| Crystal | Space group | System | Functional | Remark | Result |
|---|---|---|---|---|---|
| Fe$_6$Ge$_2$P | P$\bar{6}$2m | - | MACE-MPA-0 (machine-learned potential) | - | single-crystal elastic constant C44 79.50 GPa; Poisson's ratio (Voigt–Reuss–Hill average) 0.331; longitudinal acoustic velocity (polycrystalline average) 5.176 km/s; polycrystalline transverse sound velocity 2.603 km/s; Debye characteristic temperature from elastic data 381.4 K |
| Y$_6$BSe$_3$S$_2$ | C2/m | - | DFT-HSE06 | doubtful: it includes the strain energy of another functional's geometry | heat of formation -1.91 eV atom⁻¹ |
| YCuBC | P4/nmm | - | DFT-HSE06 | doubtful: it includes the strain energy of another functional's geometry | heat of formation -0.39 eV atom⁻¹ |
| trichromium dicarbide | Cmcm | (110) facet, 10.7 Å thick film | TM | - | near-Fermi-level density of states (DOS, window half-width ≈ 0.2 eV) 0.840 states/eV per atom |
| NaAlI4 | I-4 | - | HISS+SOC | - | computed electronic band gap 5.07 eV |
| MnPt$_7$Ge$_2$ | I4/mmm | (100) facet, 7.9 Å thick film | DFT-HSE06 | - | magnetic moment 0.47 μB per atom |
| RbLiZnO2 | C2/m | - | r2SCAN+D3(BJ) | - | heat of formation -1.73 eV atom⁻¹ |
| InGa4Sb5 | Imm2 | - | DFT (LDA) | - | cell volume per atom 28.7 Å³ per atom |
| V2Ru3Zn | P4/mmm | Au substituting for Ru (next to 6 Ru and 8 V), 1 in 12 | DFT-PBEsol | - | near-Fermi-level density of states (DOS, window half-width ≈ 0.4 eV) 0.687 states/eV per atom |
| MnFeCo$_{20}$Ni$_2$ | Amm2 | - | DFT-r2SCAN | doubtful: it includes the strain energy of another functional's geometry | heat of formation 0.03 eV atom⁻¹ |
| Ba4CaTe5 | R-3m | (11-20) surface, 9.6 Å film | HISS | - | computed electronic band gap 2.53 eV |
| Sr2Au3Ga4Bi | P-4m2 | neutral Au vacancy (8-fold site), 30-atom cell | DFT-r2SCAN | - | avg. 1NN radial relaxation around the defect (+ outward, − inward) 0.101 Å; max. displacement of host atoms 0.346 Å |
| YCuO3 | Pbcm | (010) surface, 18.2 Å film | r2SCAN+rVV10 | - | surface energy γ 1.39 J m⁻² |
| cadmium diarsenide | P2$_1$/c | (001) facet, 8.2 Å thick film | DFT-HSE06 | - | ionization potential (IP) 4.87 eV |
| perovskite Ti$_3$AlC | - | - | OFR2 | - | near-Fermi-level density of states (DOS, window half-width ≈ 0.4 eV) 0.676 states/eV per atom |
| D0a MoNi$_3$ | - | (001) facet, 4.4 Å thick film | DFT-r2SCAN | - | near-Fermi-level density of states (DOS, window half-width ≈ 0.2 eV) 0.664 states/eV per atom |
| NbW$_3$CoNi$_3$Ge$_4$ | Pm | - | r2SCAN+rVV10 | - | heat of formation -0.13 eV atom⁻¹ |
| Nb$_2$CuZn$_3$ | P6$_3$/mmc | - | N12 | - | near-Fermi-level density of states (DOS, window half-width ≈ 0.4 eV) 0.894 states/eV per atom |
| In4N3As | Pmm2 | Ge substituting for In (next to 2 N), 1 in 16 | OFR2 | - | near-Fermi-level density of states (DOS, window half-width ≈ 0.4 eV) 0.086 states/eV per atom |
| Ti$_5$Si$_3$O | P6$_3$/mcm | - | DFT (LDA) | doubtful: it includes the strain energy of another functional's geometry | heat of formation -1.40 eV atom⁻¹ |
| MoRuGe$_4$ | P2$_1$/m | (100) facet, 18.9 Å thick film | PET-MAD-S 1.6 (machine-learned potential) | - | surface energy γ 1.27 J m⁻² |
| Y3AsS2 | P-3m1 | - | HSE12 | - | near-Fermi-level density of states (DOS, window half-width ≈ 0.2 eV) 0.282 states/eV per atom |
| Cs$_2$Hg$_3$I$_8$ | P1 | Cs-site Tl ($\mathrm{Tl_{Cs}}$), 1 in every 4 substituted | N12 | - | computed maximum gap around the Fermi energy 1.795 eV; computed HOMO-LUMO gap 1.795 eV |
| RuRhPtAl$_3$ | Amm2 | neutral Rh antisite on the Pt site ($\mathrm{Rh_{Pt}}$), 24-atom host supercell | HISS | - | near-Fermi-level density of states (DOS, window half-width ≈ 0.4 eV) 0.151 states/eV per atom |